[HSE06] Al8NiSi7O28 (space group P1, No. 1): computed band gap = 1.68 eV
[r2SCAN] AuP (space group Imma), (112) surface: ionization energy = 5.49 eV